Calculated properties

| formula | space group | case | theory | result | measured |
|---|---|---|---|---|---|
| spinel Co2FeS4 | - | - | DFT (r2SCAN) | Néel temperature 178 K; mean-field ordering temperature 254 K; Weiss temperature θW -290 K; magnon bandwidth W 38 meV; speed of the fastest magnons 24 km/s; lowest magnon velocity 8.6 km/s | - |
| monoclinic Mn2FeO4 | C2/c | - | r2SCAN+U | saturation magnetisation μ_0M_s 0.60 T | Mn2FeO4 (spinel): saturation moment per atom 0.221 μB |
| trigonal WMo2Se4S2 | P3m1 | - | HSE06 + SOC | undoped electrical conductivity over relaxation time along the c axis at 600 K 1e-05 ×10¹⁸ per Ω m s; undoped electrical conductivity over relaxation time along the c axis at 900 K 0.00061 ×10¹⁸ per Ω m s | - |
| La3Mg3Ir2In | P-62m | - | DFT (r2SCAN) | electric field gradient Vzz at Ir 19.2 ×10²¹ V/m²; EFG asymmetry (Ir) 0.00; absolute value of the nuclear quadrupole coupling constant of iridium 378 MHz; highest zero-field quadrupole resonance frequency of the Ir nuclei 189 MHz | - |
| tetragonal Ca2Pd3AuSn4 | P-4m2 | Mössbauer signal from 197Au nuclei | DFT (r2SCAN) | quadrupole splitting (QS) at the Au site 0.35 mm/s; electric field gradient Vzz at Au 3.28 ×10²¹ V/m²; EFG asymmetry (Au) 0.00 | - |
| tetragonal V2MoPd9 | P4/mmm | - | r2SCAN + SOC | MCA constant 0.35 MJ/m³; anisotropy energy E_ani 0.13 meV per magnetic atom | - |
| tetragonal CaYAu2 | P4/mmm | Mössbauer signal from 197Au nuclei | DFT (r2SCAN) | quadrupole splitting (QS) at the Au site -0.22 mm/s; electric field gradient Vzz at Au -2.04 ×10²¹ V/m²; EFG asymmetry (Au) 0.00 | - |
| MgFe2Rh4Al | P4/mmm | - | DFT (r2SCAN) | b* (CIELAB color) -1 | - |